At the HSE06 level, tetragonal YTiPt6 [#123] (remark: without LO-TO splitting) shows a highest Γ-point phonon frequency of 235 cm⁻¹.